RPBE//rev-vdW-DF2 gives the reaction cyclo[CCHCHCHCH]* → cyclo[CCCHCHCH]* + H* on Mo/Si-terminated tetragonal MoSi2(110) (remark: not checked against measurements) an energy of reaction with all species adsorbed separately of -0.45 eV.

RPBE//rev-vdW-DF2 gives the reaction CH2NCH2* → CH2N* + CH2* on N/Ti-terminated TiN(100) (remark: not checked against measurements) an energy of reaction with all species adsorbed separately of 1.07 eV.

RPBE//rev-vdW-DF2 predicts that the reaction Mo(CH3C(O)CC(CH3)O)* → Mo* + CH3C(O)CC(CH3)O* on Mo(110) (remark: this method puts whole depositions too far uphill) has an energy of reaction with all species adsorbed separately of -0.23 eV.

rev-vdW-DF2//r2SCAN+rVV10 gives the reaction O-H* + HfCl4 → O-HfCl3* + HCl on (101)-oriented α-cristobalite SiO₂ with single ≡Si–OH groups at a surface concentration of 4.9 nm⁻² (1.63 nm² cell) (remark: not checked against measurements) an adsorbed-product state energy with respect to the isolated reactants of -0.66 eV, an energy of the separated products relative to the separated reactants of -0.35 eV, a reaction energy including product desorption, relative to the separated reactants, with the surface annealed of -0.48 eV and an E_des of the gaseous product of 0.31 eV.

r2SCAN+rVV10 predicts that the reaction [C2H3O2]* + MoCl5 → Cl* + [C2H3O2]MoCl4* at a full inhibitor layer of acetic acid (bound by AcOH + OH* → C2H3O2* + H2O; 5.6 per nm²) on Cu₂O(100) with 5.6 bridging OH per 100 Å² (model for the native oxide on copper) (1.43 nm² cell) (remark: not checked against measurements) has an adsorbed-product state energy with respect to the isolated reactants of -1.35 eV.

optB88-vdW//r2SCAN+rVV10 predicts that the reaction [C5H14NSi]* + Hf(NMe2)4 → NMe2* + [C5H14NSi]Hf(NMe2)3* (Hf(NMe2)4 = tetrakis(dimethylamido)hafnium) at a full inhibitor layer of (dimethylamino)trimethylsilane (bound by SiMe3(NMe2) → SiC5H14N* + ½ H2; 1.9 per nm²) on clean ruthenium (0001) surface (1.57 nm² cell) (remark: not checked against measurements) has an adsorbed-product state energy with respect to the isolated reactants of 0.13 eV.

r2SCAN on r2SCAN+rVV10 geometries gives the reaction Si-C + H2O → Si-OH + H-C of one molecule with one Si-C bond in hydrogenated amorphous silicon carbon nitride (SiCN:H) with 21 at.% H (model composition Si₄₆N₃₂C₂₆H₂₈) (at one 1.92 Å bond picked for a low transition state, with the attacked Si bonded to 1 H, 1 N and 2 C, and the leaving C to 1 H and 3 Si at angles of 97°, 112° and 133° to the bond) (remark: the same calculation in r2SCAN+rVV10 missed its lab check on reaction energies; the glass is a bond-switching model; this glass's gap and easiest reactions may be those of defects) a reaction energy ΔE referenced to the isolated molecule and the bare glass, negative if favorable of -1.07 eV.

HSE06-D3(BJ)//r2SCAN+rVV10 with a CCSD(T) cluster correction gives the reaction PH2* → PH* + H* (decomposition of an adsorbed fragment; the group's H moves to a surface C atom that is two bonds from its site) at two neighbouring top atoms (C-PH2 and bare C) on 4H-SiC(0001̄), otherwise H-terminated (0.98 nm² cell) (remark: not checked against measurements) a reaction energy ΔE of -1.02 eV.

rev-vdW-DF2 predicts that dissociation of adsorbed CH₂CHCC into adsorbed CHCHCC and an adsorbed H atom on Si-terminated PtSi(011) (axes b < a < c) (remark: not checked against measurements; the surface itself rearranges) has an energy of reaction with all species adsorbed separately of -0.29 eV.

r2SCAN on r2SCAN+rVV10 geometries predicts that the reaction Zr-O + HF → Zr-F + H-O of one molecule with one Zr-O bond in Zr₂Al₂O₇ (amorphous) (at one 2.38 Å bond picked as typical, with the attacked Zr bonded to 7 O, and the leaving O to 1 Al and 3 Zr at angles of 87°, 90° and 129° to the bond) (remark: the same calculation in r2SCAN+rVV10 missed its lab check on reaction energies; a learned potential made the glass; other bonds change too; the search is unsure in glasses with a metal; the molecule splits at another bond first) has a reaction energy ΔE referenced to the isolated molecule and the bare glass, negative if favorable of 0.15 eV.

rev-vdW-DF2 predicts that the step c-[C(CH₂CH₃)(SiH)CHCHCHCH](ad) → c-[C(CH₂CH₃)(Si)CHCHCHCH](ad) + H(ad) on the Si-terminated (011) facet of IrSi (b < a < c) (remark: not checked against measurements) has an energy of reaction with all species adsorbed separately of 0.16 eV.

RPBE//rev-vdW-DF2 gives the reaction Ta(N(CH3)2)* + H* → Ta* + HN(CH3)2* on Si-terminated TaSi2(10-12) (remark: this method puts whole depositions too far uphill) an energy of reaction with all species adsorbed separately of 1.18 eV.

ωB97M-V//r2SCAN+rVV10 predicts that the reaction O-[C3H7Cl2Si]* + MoO2Cl2 → O-MoOCl2(O[C3H7Cl2Si])* at a full inhibitor layer of trichloro(propyl)silane (bound by Si(nPr)Cl3 + H* → SiC3H7Cl2* + HCl; 2.7 per nm²), less one molecule per cell, on amorphous Al₂O₃ with 7.2 OH/nm² (1.11 nm² cell) (remark: not checked against measurements; one patch of a glass that a learned potential made; the slab has a lower form) has an adsorbed-product state energy with respect to the isolated reactants of -0.86 eV.

RPBE//r2SCAN+rVV10 predicts that the etch step *CuF + *F → CuF2(g) (the Cu is an adatom, and takes F from the terrace) on Cu(100) with 3.9×10¹⁴ cm⁻² F adsorbed on the terrace (1.01 nm² cell) (remark: not checked against measurements) has a ΔE to the adsorbed final state, prior to desorption of -0.36 eV.

RPBE//rev-vdW-DF2 predicts that *PH₃ → *PH₂ + *H over Rh(211) (remark: not checked against measurements) has an energy of reaction with all species adsorbed separately of -0.90 eV.

rev-vdW-DF2 gives the reaction Co(iPr-amd)2* → Co(CH3CH(CH2)NC(CH3)NCH(CH3)CH3)(iPr-amd)* + H* on Co(0001) (iPr-amd: N,N'-diisopropylacetamidinate) (remark: this method puts whole depositions too far uphill) an energy of reaction with all species adsorbed separately of -0.56 eV.

RPBE//r2SCAN+rVV10 gives the reaction PH2* → PH* + H* (decomposition of an adsorbed fragment; the group's H moves to a surface Si atom that is two bonds from its site, and its P atom bonds to a surface Si atom that is bonded to its site) at the two atoms of one dimer (Si-PH2 and Si-H) on otherwise clean Si(001)-2×1, with one Ge atom just under the site (2.36 nm² cell) (remark: not checked against measurements; a bare dimer is flat rather than buckled in some state) a reaction energy ΔE of 0.22 eV and a reaction energy to the product at the most stable site found of -0.56 eV.

rev-vdW-DF2 gives the surface reaction CHCHCHCHC* → CHCCHCHC* + H* on the Al-terminated γ-TiAl(110) surface (remark: not checked against measurements) an energy of reaction with all species adsorbed separately of -0.21 eV.

r2SCAN+rVV10//rev-vdW-DF2 gives breakdown of CCCCC already adsorbed on iridium (111) into CCCC* and adsorbed C (remark: not checked against measurements) an energy of reaction with all species adsorbed separately of -0.38 eV.

RPBE//rev-vdW-DF2 gives *SiICH₃ → *SiCH₃ + *I on Mo₃Si(110) (Si-terminated) (remark: not checked against measurements) an energy of reaction with all species adsorbed separately of -0.21 eV.

r2SCAN+rVV10 gives the ligand transfer F* + Al(CH3)3 → CH3* + AlF(CH3)2, which hands CH3 to a top Sr atom (originally bonded to 7 F) on SrF2(111) (1.29 nm² cell) (remark: not checked against measurements; the ligand ends on another atom) a net reaction energy including product desorption, relative to the separated reactants of 1.03 eV.

r2SCAN+rVV10//rev-vdW-DF2 predicts that *CH₂CH → *C₂H₂ + *H over W(110) (remark: not checked against measurements) has an energy of reaction with all species adsorbed separately of -1.52 eV.

PBE0-D3(BJ) on r2SCAN+rVV10 geometries gives the reaction P-O + NH3 → P-NH2 + H-O of one molecule with one P-O bond in phosphosilicate glass with one P to eight Si (modelled as Si32P4O74) (at one 1.57 Å bond picked as typical, with the attacked P bonded to 4 O, and the leaving O to 1 P and 1 Si at an angle of 134° to the bond) (remark: the same calculation in r2SCAN+rVV10 missed its lab check on reaction energies; the glass is a bond-switching model; other bonds change too) a reaction energy ΔE referenced to the isolated molecule and the bare glass, negative if favorable of 0.25 eV.

RPBE//rev-vdW-DF2 gives the surface reaction COOH_ads → CO_ads + OH_ads on NbSi₂(101̄2), Si termination (remark: not checked against measurements) an energy of reaction with all species adsorbed separately of -1.22 eV.